Relaxed structures from a DFT study of Mg on In's site at the P core of the 90° Shockley partial in InP (F-43m)

They can include metastable forms and reference structures, such as a clean host or a free molecule. Learned potentials proposed many of the starting structures, and made any amorphous part.

The defect in the dipole's cell (In287MgP288, net moment 1 μB), relaxed in r2SCAN:
576
Lattice="20.4103 -20.5032 0.021 22.9027 20.5032 -0.0398 0 0 16.707" pbc="T T T"
P 11.417 -10.671 0.022
P 21.139 -7.264 0.001
P 28.313 -7.255 0
In 8.952 -6.376 0.015
In 23.549 -6.397 -0.001
In 30.715 -6.408 0.022
P 37.694 -3.935 0.002
P 8.855 -3.816 0.015
P 30.811 -3.845 0.007
In 3.965 -2.982 0.005
In 18.931 -2.991 -0.003
P 19.354 -0.454 -0.008
In 1.114 0.429 -0.002
In 8.18 0.421 0.042
P 36.853 2.918 -0.02
P 22.07 2.989 -0.012
In 17.376 3.902 -0.008
In 24.491 3.864 -0.016
P 17.438 6.443 0.004
P 24.599 6.42 -0.008
P 31.877 6.37 0.042
In 34.303 7.244 -0.011
In 19.832 7.282 -0.006
In 27.023 7.263 -0.003
P 12.648 9.796 -0.013
P 19.841 9.831 0.003
P 27.053 9.827 -0.007
In 15.043 10.635 0.032
In 22.237 10.694 -0.01
In 29.473 10.683 0.007
P 29.44 13.248 -0.015
P 22.184 13.251 -0.015
In 17.392 14.028 -0.003
In 24.587 14.104 -0.022
In 19.634 17.496 -0.031
P 3.549 -0.44 0.057
In 31.884 3.786 0.071
P 15.006 13.177 0.087
In 14.551 0.601 0.186
In 33.217 -3.023 0.295
P 33.977 -0.571 0.917
In 12.033 0.605 1.483
P 36.039 -0.644 1.764
P 12.75 -3.725 1.933
In 12.672 -6.31 2.031
P 30.06 -0.489 2
In 25.395 0.445 1.983
In 40.844 0.444 2.033
P 11.422 3.047 2.015
In 6.751 3.903 2.032
In 9.062 7.292 2.03
In 23.224 17.511 2.048
P 22.849 20.059 2.043
P 17.616 -17.51 2.083
In 20.024 -16.651 2.091
P 19.909 -14.096 2.091
P 27.082 -14.057 2.068
In 15.021 -13.278 2.095
In 22.313 -13.24 2.089
P 15.035 -10.694 2.092
P 22.286 -10.683 2.087
P 29.449 -10.673 2.077
In 31.859 -9.888 2.087
In 10.214 -9.772 2.114
In 17.46 -9.831 2.094
In 24.685 -9.818 2.087
P 31.848 -7.354 2.092
P 17.518 -7.261 2.098
P 24.725 -7.264 2.085
P 10.231 -7.182 2.102
In 19.945 -6.408 2.091
In 27.126 -6.415 2.082
P 27.235 -3.858 2.072
P 5.223 -3.818 2.105
P 20.101 -3.846 2.095
In 36.523 -3.151 2.116
In 22.528 -2.969 2.077
In 29.635 -3.028 2.084
In 7.645 -2.926 2.139
In 15.275 -2.942 2.059
P 15.879 -0.445 2.118
P 22.946 -0.428 2.054
In 4.78 0.436 2.128
In 18.264 0.433 2.1
P 4.392 2.98 2.071
P 18.501 2.986 2.081
P 25.708 2.993 2.059
In 35.528 3.698 2.073
In 28.17 3.82 2.063
In 20.9 3.855 2.08
In 13.785 3.953 2.052
P 35.503 6.306 2.065
P 21.004 6.411 2.084
P 28.241 6.391 2.08
P 13.84 6.481 2.083
In 30.676 7.239 2.131
In 16.247 7.269 2.093
In 23.406 7.28 2.082
P 16.245 9.811 2.115
P 23.436 9.839 2.081
P 30.703 9.823 2.097
In 18.637 10.664 2.094
In 25.847 10.696 2.08
P 18.587 13.212 2.096
P 25.812 13.259 2.071
In 20.97 14.088 2.076
In 28.227 14.123 2.076
P 20.84 16.642 2.058
In 34.231 -6.531 2.223
P 33.018 2.881 2.239
P 7.24 -0.383 2.252
P 34.17 -4.002 2.409
In 32.384 0.386 2.653
P 12.317 -0.428 3.875
In 28.837 0.43 4.028
In 37.084 0.413 3.988
In 11.633 -2.902 4.091
P 26.446 -0.437 4.126
P 39.574 -0.439 4.061
P 14.922 2.981 4.122
P 36.845 2.961 4.146
P 7.881 3.108 4.143
In 39.279 3.83 4.128
In 24.505 3.856 4.15
In 10.267 3.956 4.115
P 10.256 6.491 4.12
P 24.44 16.649 4.141
In 19.641 17.525 4.136
P 21.225 -17.518 4.178
In 23.621 -16.655 4.181
P 16.272 -14.11 4.178
P 23.504 -14.103 4.178
In 18.691 -13.252 4.178
In 25.897 -13.245 4.172
P 11.42 -10.686 4.194
P 18.676 -10.69 4.177
P 25.854 -10.695 4.174
In 28.251 -9.864 4.169
In 13.832 -9.778 4.171
In 21.089 -9.833 4.175
P 21.142 -7.273 4.174
P 28.252 -7.325 4.173
P 13.861 -7.189 4.152
In 30.665 -6.583 4.185
In 16.312 -6.373 4.182
In 23.548 -6.402 4.17
In 9.029 -6.252 4.193
P 30.643 -4.062 4.163
P 37.712 -3.913 4.216
P 16.431 -3.805 4.189
P 23.691 -3.846 4.165
P 9.064 -3.641 4.196
In 3.939 -2.992 4.183
In 18.9 -2.971 4.176
In 26.099 -2.983 4.157
P 3.547 -0.447 4.175
P 19.347 -0.436 4.225
In 1.135 0.435 4.151
In 14.716 0.415 4.202
In 21.786 0.437 4.168
P 22.083 2.987 4.162
P 29.354 2.951 4.181
In 17.314 3.839 4.163
P 31.876 6.35 4.242
P 17.407 6.394 4.181
P 24.613 6.419 4.163
In 34.309 7.225 4.159
In 12.654 7.3 4.169
In 19.805 7.252 4.172
In 27.035 7.278 4.163
P 12.641 9.835 4.174
P 19.828 9.806 4.178
P 27.078 9.849 4.163
In 15.052 10.62 4.213
In 22.223 10.678 4.17
In 29.5 10.729 4.175
P 22.175 13.235 4.164
P 29.507 13.313 4.158
In 17.398 14.039 4.194
In 24.576 14.093 4.156
In 31.854 3.765 4.323
P 15.028 13.154 4.267
In 8.35 0.596 4.37
In 32.934 -3.121 4.486
P 32.25 -0.636 5.139
In 10.867 0.601 5.675
P 30.168 -0.63 5.949
P 36.127 -0.502 6.144
In 40.82 0.431 6.148
In 29.589 -3.124 6.241
In 25.354 0.46 6.24
P 11.43 3.05 6.179
In 20.891 3.841 6.247
In 13.822 3.873 6.222
In 28.129 3.854 6.242
P 13.834 6.423 6.24
In 9.065 7.287 6.222
In 23.403 7.267 6.249
P 25.804 13.243 6.242
In 28.217 14.104 6.239
P 20.838 16.652 6.229
In 23.224 17.522 6.228
P 22.857 20.073 6.194
P 17.598 -17.519 6.262
In 20.013 -16.662 6.266
P 19.9 -14.104 6.27
P 27.083 -14.061 6.273
In 15.067 -13.231 6.268
In 22.306 -13.25 6.268
P 15.051 -10.661 6.256
P 22.277 -10.691 6.267
P 29.45 -10.673 6.261
In 31.855 -9.868 6.289
In 10.217 -9.779 6.281
In 17.477 -9.819 6.263
In 24.675 -9.828 6.26
P 17.53 -7.258 6.256
P 24.709 -7.275 6.263
P 31.846 -7.331 6.299
P 10.232 -7.187 6.278
In 19.955 -6.407 6.26
In 27.112 -6.446 6.265
In 12.671 -6.312 6.264
P 27.192 -3.894 6.261
P 5.205 -3.844 6.261
P 20.105 -3.85 6.254
P 12.741 -3.723 6.269
In 22.531 -2.978 6.255
In 36.507 -3.049 6.281
In 7.618 -2.938 6.263
In 15.247 -2.923 6.3
P 7.02 -0.439 6.314
P 22.942 -0.438 6.257
In 4.639 0.436 6.288
In 18.122 0.434 6.304
P 4.383 2.989 6.254
P 18.481 2.977 6.254
P 25.685 3.005 6.251
In 35.637 3.832 6.277
In 6.754 3.896 6.259
P 20.998 6.4 6.257
P 28.23 6.416 6.26
P 35.554 6.397 6.253
In 16.232 7.253 6.271
In 30.664 7.261 6.305
P 16.242 9.798 6.3
P 23.433 9.827 6.255
P 30.699 9.838 6.269
In 18.637 10.648 6.268
In 25.845 10.682 6.25
P 18.596 13.196 6.272
In 20.973 14.094 6.25
In 34.239 -6.523 6.37
P 15.655 -0.383 6.417
P 33.216 2.936 6.43
P 34.189 -3.983 6.49
In 33.844 0.458 6.834
P 10.571 -0.446 8.05
In 29.127 0.436 8.189
In 37.357 0.397 8.183
In 25.892 -13.198 8.348
P 25.874 -10.651 8.35
In 28.277 -9.812 8.347
P 13.894 -7.235 8.329
P 16.483 -3.846 8.347
P 23.695 -3.837 8.347
In 26.105 -2.957 8.343
In 11.275 -2.923 8.263
P 19.352 -0.455 8.345
P 39.75 -0.455 8.281
P 26.634 -0.429 8.256
In 21.762 0.441 8.328
P 7.932 2.989 8.325
P 22.068 2.988 8.341
P 29.388 2.978 8.308
P 14.99 3.111 8.337
In 39.285 3.846 8.326
In 10.289 3.908 8.28
In 17.375 3.901 8.346
In 24.488 3.865 8.338
P 10.254 6.45 8.303
P 24.597 6.421 8.345
In 34.306 7.239 8.35
In 12.656 7.259 8.328
In 19.833 7.28 8.348
P 12.649 9.797 8.34
P 27.052 9.828 8.345
In 22.238 10.693 8.344
P 22.186 13.25 8.339
P 29.44 13.25 8.336
In 24.589 14.104 8.332
P 24.46 16.661 8.314
In 19.638 17.493 8.325
P 21.219 -17.52 8.356
In 23.612 -16.654 8.361
P 16.276 -14.095 8.362
P 23.51 -14.096 8.356
In 18.694 -13.241 8.361
P 11.416 -10.676 8.375
P 18.674 -10.679 8.357
In 13.841 -9.809 8.353
In 21.088 -9.824 8.355
P 21.138 -7.263 8.355
P 28.306 -7.261 8.355
In 8.953 -6.376 8.368
In 16.335 -6.403 8.35
In 23.548 -6.398 8.353
In 30.707 -6.423 8.378
P 30.785 -3.86 8.366
P 37.693 -3.929 8.359
P 8.855 -3.816 8.368
In 3.966 -2.981 8.358
In 18.93 -2.992 8.35
P 3.552 -0.439 8.409
In 1.118 0.43 8.35
In 8.181 0.421 8.396
P 36.874 2.932 8.351
P 17.438 6.442 8.358
P 31.88 6.356 8.39
In 27.019 7.266 8.35
P 19.843 9.829 8.358
In 15.043 10.635 8.388
In 29.471 10.685 8.357
P 15.005 13.18 8.447
In 17.392 14.029 8.353
In 14.551 0.601 8.539
In 31.871 3.772 8.472
In 33.191 -3.08 8.651
P 33.933 -0.61 9.269
In 12.032 0.605 9.838
P 36.006 -0.625 10.113
P 12.75 -3.725 10.287
P 30.051 -0.494 10.349
In 25.385 0.447 10.342
P 17.621 -17.508 10.446
In 20.028 -16.649 10.448
P 19.91 -14.095 10.446
P 27.082 -14.057 10.422
In 22.314 -13.24 10.444
P 15.035 -10.693 10.447
P 22.285 -10.683 10.441
P 29.449 -10.674 10.431
In 31.86 -9.89 10.442
In 17.461 -9.831 10.448
In 24.684 -9.819 10.441
P 31.847 -7.357 10.447
P 24.723 -7.264 10.439
In 19.945 -6.408 10.445
In 27.123 -6.417 10.439
In 12.672 -6.31 10.385
P 27.231 -3.861 10.428
P 20.099 -3.847 10.45
In 22.527 -2.97 10.433
In 15.275 -2.942 10.413
P 22.94 -0.428 10.409
In 40.854 0.447 10.392
P 4.392 2.98 10.425
P 11.422 3.047 10.369
P 18.501 2.985 10.435
P 25.706 2.994 10.412
In 35.532 3.697 10.445
In 28.166 3.824 10.426
In 6.751 3.902 10.387
In 20.899 3.855 10.434
In 13.785 3.953 10.406
P 35.504 6.305 10.426
P 21.004 6.41 10.438
P 28.24 6.395 10.43
P 13.839 6.482 10.436
In 9.062 7.291 10.384
In 16.246 7.27 10.447
In 23.406 7.28 10.437
P 23.437 9.839 10.435
P 30.702 9.827 10.444
In 18.638 10.663 10.446
In 25.848 10.696 10.434
P 18.588 13.211 10.448
P 25.812 13.259 10.425
In 20.972 14.086 10.43
In 28.227 14.124 10.429
P 20.843 16.641 10.411
In 23.227 17.511 10.402
P 22.856 20.058 10.394
In 15.022 -13.277 10.453
In 10.214 -9.771 10.468
P 17.518 -7.261 10.453
P 10.232 -7.181 10.454
P 5.224 -3.817 10.458
In 36.51 -3.138 10.464
In 29.629 -3.031 10.454
In 7.645 -2.926 10.493
P 15.88 -0.445 10.472
In 4.781 0.436 10.483
In 18.265 0.433 10.454
In 30.674 7.245 10.478
P 16.245 9.812 10.471
In 34.227 -6.525 10.583
P 7.241 -0.383 10.606
P 33.022 2.878 10.61
P 34.161 -3.993 10.778
In 32.356 0.396 11.048
P 12.319 -0.428 12.228
In 11.634 -2.902 12.445
P 39.578 -0.44 12.406
In 28.834 0.433 12.383
In 37.08 0.398 12.405
P 21.226 -17.519 12.535
In 23.621 -16.655 12.535
P 16.271 -14.112 12.534
P 23.505 -14.103 12.532
In 18.689 -13.253 12.532
In 25.897 -13.245 12.526
P 11.42 -10.681 12.547
P 18.676 -10.691 12.531
P 25.854 -10.695 12.528
In 28.251 -9.864 12.523
In 13.833 -9.776 12.526
In 21.088 -9.833 12.53
P 21.142 -7.273 12.528
P 28.252 -7.326 12.528
P 13.862 -7.187 12.506
In 30.665 -6.582 12.542
In 16.312 -6.372 12.536
In 23.548 -6.402 12.525
In 9.029 -6.251 12.546
P 30.654 -4.066 12.52
P 16.431 -3.805 12.543
P 23.69 -3.846 12.52
In 3.939 -2.993 12.537
In 18.9 -2.971 12.531
In 26.099 -2.982 12.515
P 3.549 -0.448 12.528
P 26.444 -0.436 12.479
In 1.137 0.435 12.506
In 21.786 0.437 12.525
P 14.922 2.981 12.476
P 22.083 2.987 12.517
P 29.361 2.955 12.529
P 36.838 2.953 12.516
P 7.881 3.108 12.497
In 17.314 3.839 12.517
In 39.268 3.826 12.487
In 24.505 3.856 12.506
In 10.267 3.956 12.469
P 17.408 6.394 12.534
P 24.615 6.419 12.517
P 10.256 6.491 12.474
In 34.305 7.231 12.519
In 12.654 7.3 12.523
In 19.806 7.252 12.526
In 27.037 7.278 12.518
P 12.641 9.835 12.529
P 19.829 9.806 12.531
P 27.079 9.849 12.517
In 22.224 10.678 12.524
In 29.501 10.729 12.527
P 22.176 13.235 12.518
P 29.508 13.313 12.511
In 17.395 14.044 12.542
In 24.576 14.093 12.51
P 24.44 16.649 12.495
In 19.638 17.525 12.487
P 37.71 -3.912 12.557
P 9.064 -3.64 12.55
P 19.348 -0.436 12.58
In 14.717 0.415 12.555
P 31.87 6.369 12.583
In 15.051 10.625 12.567
P 15.026 13.159 12.624
In 8.351 0.596 12.724
In 31.865 3.79 12.706
In 32.926 -3.07 12.856
P 32.291 -0.603 13.506
In 10.866 0.6 14.027
P 30.187 -0.632 14.277
P 36.059 -0.531 14.496
In 40.817 0.426 14.502
P 11.43 3.049 14.533
P 22.857 20.072 14.547
P 17.595 -17.523 14.616
In 20.008 -16.664 14.62
P 19.899 -14.106 14.623
P 27.083 -14.061 14.627
In 22.305 -13.25 14.622
In 15.059 -13.235 14.621
P 15.051 -10.662 14.61
P 22.277 -10.692 14.621
P 29.451 -10.673 14.615
In 31.855 -9.866 14.644
In 10.217 -9.775 14.634
In 17.476 -9.82 14.617
In 24.676 -9.827 14.614
P 17.53 -7.258 14.61
P 24.711 -7.274 14.617
P 10.232 -7.184 14.632
In 19.955 -6.407 14.614
In 27.114 -6.443 14.619
In 12.671 -6.311 14.617
P 27.2 -3.892 14.614
P 5.205 -3.845 14.615
P 20.106 -3.849 14.608
P 12.741 -3.721 14.623
In 29.598 -3.118 14.591
In 22.532 -2.977 14.61
In 36.52 -3.03 14.627
In 7.617 -2.938 14.617
P 22.946 -0.437 14.612
In 4.637 0.435 14.643
In 25.361 0.459 14.599
P 4.384 2.988 14.609
P 18.482 2.978 14.608
P 25.688 3.004 14.604
In 20.892 3.842 14.602
In 28.135 3.85 14.594
In 35.566 3.819 14.629
In 6.754 3.896 14.613
In 13.822 3.872 14.575
P 13.834 6.423 14.594
P 21 6.401 14.611
P 28.233 6.414 14.613
P 35.549 6.393 14.606
In 9.065 7.287 14.576
In 16.231 7.253 14.624
In 23.405 7.267 14.604
P 23.434 9.827 14.609
P 30.699 9.843 14.622
In 18.636 10.65 14.619
In 25.846 10.681 14.605
P 18.594 13.198 14.621
P 25.804 13.243 14.597
In 20.971 14.095 14.603
In 28.217 14.102 14.594
P 20.836 16.652 14.581
In 23.221 17.522 14.581
P 31.848 -7.331 14.654
In 34.235 -6.504 14.725
In 15.248 -2.922 14.654
P 7.018 -0.439 14.668
In 18.123 0.434 14.659
In 30.666 7.266 14.658
P 16.242 9.798 14.651
P 34.196 -3.972 14.843
P 15.655 -0.382 14.771
P 33.168 2.908 14.756
Mg 33.836 0.48 15.206
P 10.571 -0.445 16.403
In 29.162 0.432 16.517
In 37.33 0.373 16.492
In 11.275 -2.922 16.617
P 39.741 -0.455 16.632
P 26.653 -0.428 16.609
In 10.289 3.907 16.633
P 21.219 -17.521 16.709
In 23.612 -16.654 16.714
P 16.272 -14.102 16.713
P 23.511 -14.096 16.71
In 18.689 -13.245 16.713
In 25.893 -13.197 16.701
P 18.673 -10.681 16.711
P 25.876 -10.649 16.703
In 13.841 -9.808 16.705
In 21.087 -9.825 16.709
In 28.28 -9.807 16.7
P 13.895 -7.234 16.682
In 16.335 -6.402 16.703
P 16.483 -3.845 16.7
P 23.7 -3.836 16.701
In 26.11 -2.953 16.693
In 21.765 0.441 16.682
P 7.932 2.988 16.678
P 29.395 2.979 16.66
P 14.991 3.111 16.69
In 39.262 3.836 16.673
P 10.254 6.449 16.656
In 12.655 7.259 16.681
P 24.458 16.662 16.668
